Crystal & Space group & System & Theory & Result \\
\hline
Hf2ZrCoCu2Al3 & Amm2 & (010) surface, 16.7 Å film & r²SCAN & work function Φ 3.53 eV \\
Ca$_3$Cu$_7$Ga$_2$ & #12 & - & r²SCAN & lattice constant a 9.148 Å; lattice parameter b 5.282 Å; c lattice constant 8.741 Å \\